DFT results

RuGe₂ (space group Cmce), under biaxial strain of +1% in the (001) plane | BLYP | D(E) averaged from about 0.4 eV below to about 0.4 eV above EF 0.695 states/eV per atom | E_strain 1.471 meV atom⁻¹ | mean biaxial stress (tension positive) 1.175 GPa
zirconium(IV) telluride (space group P-3m1), under biaxial strain of +1.5% in the (0001) plane | PBE+D3(BJ) | minimum optical phonon frequency ω_min at the Γ point (imaginary modes negative) 101.0 cm^-1
Sr₄Co₆SeO₁₆ (space group Fmm2) | r²SCAN | magnetization M 0.0 μB per atom
Ca₃P₄ (space group Fdd2) | PBEsol (remark: doubtful) | electron effective mass m* 0.41 m_e
Co7Pd3 (space group P3m1), +1% uniaxial strain along [1-100], other dimensions held | MEAM (force field) | E_strain 1.239 meV atom⁻¹ | stress along the uniaxial loading direction (positive for tension) 3.169 GPa
SnZrO3 (space group Pm-3m) | MACE-MPA-0 (machine-learned potential) | vL (polycrystal) 6.364 km s⁻¹ | isotropic aggregate VS 3.155 km s⁻¹ | elastic-constant Debye temperature TD 430.5 K
TiPBr (space group P3m1), under biaxial strain of -1.5% in the (0001) plane | PBE+D3(BJ) (remark: without LO-TO splitting) | highest Γ-point phonon frequency 400 cm^-1
spinel iron diindium tetrasulfide | PBE | volume per atom 22 A^3/atom
Mo4Se3Te5 (space group P3m1) | rev-vdW-DF2 (remark: doubtful) | c-axis length 27.29 angstrom
CuSe (space group P63mc) | PBE+D3 (remark: doubtful: it includes the strain energy of another functional's geometry) | structural energy difference relative to the P63/mmc form 13.65 meV atom⁻¹
SiGe (space group P6₃/mmc) | AM05 | volume per atom 17 A^3/atom
InGaS3 (space group I4/mcm) | PBEsol (remark: doubtful) | D(E) averaged from about 0.2 eV below to about 0.2 eV above EF 0.225 states/eV per atom
Ga₂AlP₃ (space group R3) | PBE | volume per atom 21 A^3/atom
TaMoN (space group P4/nmm), (110) plane strained biaxially by -2.25%, remaining dimensions unchanged | r²SCAN | mean nearest-neighbor separation 2.154 angstrom | shortest Ta–neighbor distance in the first coordination shell 2.156 angstrom | first-shell Ta bond distance (max.) 2.213 angstrom
Pb₄SSe₂Te (space group Pm) | rev-vdW-DF2 | volume per atom 30 A^3/atom
Si2CSn (space group R3m) | rev-vdW-DF2 | D(E) averaged from about 0.2 eV below to about 0.2 eV above EF 0.294 states/eV per atom | average electron speed at the Fermi level 9.191 10⁵ m/s
MgAl₃ (space group Cmmm), under biaxial strain of +1.5% in the (001) plane | MEAM (force field) (remark: without LO-TO splitting) | highest Γ-point phonon frequency 320 cm^-1
Na₂HfWO₆ (space group C2) | PBE (remark: doubtful) | electron effective mass m* 3.14 m_e
Hf₃Nb₃C₅ (space group Cm), under biaxial strain of -1% in the (100) plane | PBE | first-shell Nb bond distance (max.) 2.310 angstrom | strain perpendicular to the (100) plane 0.664 %
GeSi₂C₂Sn (space group P3m1) | SevenNet-l3i5 (machine-learned potential) (remark: without LO-TO splitting) | highest Γ-point phonon frequency 815 cm^-1
Zr5TiN6 (space group Pmmm), -3% biaxial strain in the (001) plane | PBEsol | D(E) averaged from about 0.4 eV below to about 0.4 eV above EF 0.328 states/eV per atom | E_strain 37.87 meV atom⁻¹ | mean biaxial stress (tension positive) -18.45 GPa
tantalum disulphide, 2D sheet, biaxially strained in plane by -0.75% | PET-MAD-S 1.6 (machine-learned potential) | minimum optical phonon frequency ω_min at the Γ point (imaginary modes negative) 199.3 cm^-1
MoSi₃C₄ (space group P3m1) | PET-MAD-S 1.6 (machine-learned potential) | heat of formation 0.0 eV atom⁻¹
YAgTe2 (space group P-421m), -2% uniaxial strain along [110] | PBEsol | calculated energy band gap 0.7 eV